r²SCAN+D3(BJ) run on Hf3ZrS2Se6 [P1], V(Hf)× (next to 2 S and 4 Se), 36 atoms per supercell finished: mean outward shift of the defect site's first shell of neighbours = -0.120 Å, largest shift of a host atom = 0.868 Å